La4 Mg3 Y1 (P4/mmm, no. 123), (1 1 0) slab, film thickness 13.6 Å; DFT (r2SCAN); surface energy: 0.83 J/m2
As1 In2 N1 (Pmc2_1, no. 26), (1 1 0) slab, film thickness 16.9 Å; DFT (r2SCAN); surface energy: 0.54 J/m2
Ag3 Te1 (P6_3/mmc, no. 194), (10-11) slab, film thickness 10.6 Å; AM05 (remark: doubtful: it includes the strain energy of another functional's geometry); surface energy: 0.35 J/m2
Cs2 S4 Sr1 Zn2 (C2/m, no. 12), (1 1 0) slab, film thickness 11.8 Å; WC (remark: doubtful: it includes the strain energy of another functional's geometry); surface energy: 0.46 J/m2
Ag1 Pd2 Sb1 (Fm-3m, no. 225), (1 1 0) slab, film thickness 6.8 Å; DFT (r2SCAN); surface energy: 0.88 J/m2
Ba1 Ni1 Si1 (Cmce, no. 64), (0 0 1) slab, film thickness 3.8 Å; r2SCAN+rVV10; surface energy: 1.21 J/m2
Nb1 Ni1 O4 (C2/m, no. 12), (0 0 1) slab, film thickness 12.2 Å; r2SCAN+rVV10; surface energy: 0.72 J/m2
Cr1 Ti2 Zn1 (P4/mmm, no. 123), (1 1 0) slab, film thickness 6.5 Å; hybrid DFT (HSE06) (remark: doubtful: it includes the strain energy of another functional's geometry); surface energy: 2.41 J/m2
RhAsP (P21/c), (001) surface, 5.5 Å film; PET-OMAD-S (machine-learned potential); surface energy: 1.15 J/m2
In1 Y2 Zn1 (Fm-3m, no. 225), (1 1 0) slab, film thickness 5.1 Å; hybrid DFT (HSE06) (remark: doubtful: it includes the strain energy of another functional's geometry); surface energy: 1.10 J/m2
Nb1 Ni2 (I4/mmm, no. 139), (0 0 1) slab, film thickness 3.9 Å; hybrid DFT (HSE06) (remark: doubtful: it includes the strain energy of another functional's geometry); surface energy: 2.61 J/m2
NbCo3Al2 (P4/mmm), (110) surface, 7.8 Å film; r2SCAN+rVV10; surface energy: 2.87 J/m2